GeCl$_{3}$F + HF → GeCl$_{2}$F$_{2}$ + HCl (gas-phase protonolysis) | ωB97M-V//ωB97X-D3(BJ) | transmission coefficient κ (Eckart tunneling, highest TS, 100 °C): 1.1 | transmission coefficient κ (Eckart tunneling, highest TS, 200 °C): 1.1 | transmission coefficient κ (Eckart tunneling, highest TS, 300 °C): 1.1 | transmission coefficient κ (Eckart tunneling, highest TS, 400 °C): 1
α-Al$_{2}$O$_{3}$, defect pair of a Zr substitutional on Al and a Mg substitutional on Al, in its lowest form at each charge | HSEsol (remark: the supercell may bias an open shell's anisotropy; not checked against measurements) | gradient of formation energy against tensile biaxial strain, (001) plane, charge -1, p-type limit (E$_{F}$ at VBM): -539 meV/% | strain derivative of the defect formation energy for uniaxial stress along [100] (tensile strain positive), charge state -1, E$_{F}$ at the VBM, minimum over defect orientations: -206 meV/% | formation energy change per unit tensile strain under [100] uniaxial stress, highest value over orientations, q = -1, E$_{F}$ at the valence band maximum: -176 meV/%
amorphous SiO2 of ordinary density, built by bond switching, one HF molecule | rev-vdW-DF2 on r2SCAN+rVV10 geometries (remark: not checked against measurements; the glass is a bond-switching model) | gas permeation barrier, taken as the maximum insertion energy along the easiest path through the glass with respect to the free gas (median of 5 supercells): 0.05 eV | median diffusion activation energy E$_{D}$ (5 cells, maximum along the most favourable pathway through the glass, measured from the most stable site): 0.49 eV
reaction Al(EtCp)(CH3)2* → Al(EtCp)(CH3)* + CH3* on Al/Ru-terminated RuAl(110) | r2SCAN+rVV10//rev-vdW-DF2 (remark: this method puts whole depositions too far uphill; an adsorbate's ring lies on the surface, and has nearly left its metal; the slab's lower magnetic state isn't used) | reaction energy with each species adsorbed separately: -0.13 eV